Computed values

r²SCAN+rVV10 gives GeSO4 in Pnma, no. 62 a bulk modulus of 30 GPa.